Compound, Space group, System, Theory, Remark, Surface energy σ [J m-2]
MnFeCoNi, I-4m2, "(100) surface, 3.5 Å film", HSE06 hybrid DFT, doubtful: it includes the strain energy of another functional's geometry, 1.0
MnNiCu2, I-4m2, "(100) surface, 7.2 Å film", HSE06 hybrid DFT, doubtful: it includes the strain energy of another functional's geometry, 1.5
UTi2O6, C2/m, "(110) surface, 3.4 Å film", SevenNet-l3i5 (machine-learned potential), -, 0.6
Sc4Cu2ZnAl(11-20) surface, "R-3m, no. 166", 7.0 Å film, PET-MAD-S 1.6 (machine-learned potential), -, 1.5
Cs4RuO4, I4/m, "(100) surface, 17.0 Å film", MACE-MPA-0 (machine-learned potential), not the ground state, 0.2
Ca2Mn2P2N(010) surface, "C2/m, no. 12", 9.2 Å film, MACE-MPA-0 (machine-learned potential), -, 1.3
LaScPd2Ga2(10-10) surface, "P-3m1, no. 164", 7.7 Å film, r²SCAN+SOC, -, 1.4
TiCu8(110) surface, "I4/mmm, no. 139", 10.9 Å film, HSE06 hybrid DFT, doubtful: it includes the strain energy of another functional's geometry, 1.2
Ca2ZnO3(110) surface, "Cmc2_1, no. 36", 11.2 Å film, DFT (PBEsol), "doubtful: the cells may differ in a second way, such as a distortion that only some of them made, so their differences needn't come from the stated change", 1.3
La3PdZn, C2/m, "(110) surface, 10.4 Å film", HSE06 hybrid DFT, doubtful: it includes the strain energy of another functional's geometry, 0.9
SrLaIr2Ga2(11-20) surface, "P-3m1, no. 164", 4.3 Å film, HSE06 hybrid DFT, doubtful: it includes the strain energy of another functional's geometry, 0.9
Y2HfGa2(100) surface, "P4/mbm, no. 127", 7.3 Å film, DFT (PBEsol), -, 1.7
HfGe(001) surface, "Cmcm, no. 63", 9.6 Å film, MACE-MPA-0 (machine-learned potential), -, 1.5
HfGeS, P4/nmm, "(100) surface, 9.0 Å film", r2SCAN meta-GGA, doubtful: it includes the strain energy of another functional's geometry, 1.3
CoNi2Si6(100) surface, "C2/m, no. 12", 7.6 Å film, r2SCAN meta-GGA, -, 1.6
MgWRh2(110) surface, "P4/mmm, no. 123", 8.1 Å film, HSE06 hybrid DFT, doubtful: it includes the strain energy of another functional's geometry, 2.1
BaAg2In2, P4/nmm, "(100) surface, 4.8 Å film", r2SCAN meta-GGA, "doubtful: the cells may differ in a second way, such as a distortion that only some of them made, so their differences needn't come from the stated change", 0.7
La2Cu3Al, P63/mmc, "(10-10) surface, 4.8 Å film", PET-OMat-S (machine-learned potential), -, 0.8
MgHgS2, Cm, "(010) surface, 3.8 Å film", WC, doubtful: it includes the strain energy of another functional's geometry, 0.4
yttrium orthoaluminate(110) surface, "Pmc2_1, no. 26", 11.8 Å film, r²SCAN+D3(BJ)-ATM, -, 1.8
Nb4VC5(110) surface, "C2/m, no. 12", 8.8 Å film, r²SCAN+SOC, doubtful: it includes the strain energy of another functional's geometry, 3.2
corundum-type vanadium sesquioxide(10-11) surface, -, 7.9 Å film, r²SCAN+D3(BJ), doubtful, 2.1
Al2PAs(110) surface, "I-42d, no. 122", 3.9 Å film, DFT (PBEsol), -, 0.7
InAl3N2P2, P3m1, "(11-20) surface, 7.0 Å film", DFT (PBEsol), -, 0.2
TiPd2, I4/mmm, "(001) surface, 12.9 Å film", DFT (PBEsol), -, 1.9
NiCo2Ge2(11-20) surface, "P-6m2, no. 187", 7.7 Å film, MACE-MPA-0 (machine-learned potential), not the ground state, 1.4
Mn2Bi3(0001) surface, "R-3c, no. 167", 8.7 Å film, DFT (PBEsol), -, 0.9
BaAuSn, P63/mmc, "(11-20) surface, 9.4 Å film", MACE-MPA-0 (machine-learned potential), -, 0.6
CrRu3(11-20) surface, "P-6m2, no. 187", 6.7 Å film, DFT (PBEsol), -, 3.4
K2GeF6, Fm-3m, "(110) surface, 5.8 Å film", GAM, doubtful: it includes the strain energy of another functional's geometry, 0.2
MgHg2Se3(010) surface, "Imm2, no. 44", 12.9 Å film, BEEF-vdW, doubtful: it includes the strain energy of another functional's geometry, 0.2
Co2PtSi2(100) surface, "P4/mbm, no. 127", 13.2 Å film, r2SCAN meta-GGA, "doubtful: a missing or small moment may come from starting with too little spin, or none", 2.1